Computed values

trigonal PbHgSe2 (P3m1, no. 156)
functional: GGA-PBEsol
atomic volume: 33.2 Å³ per atom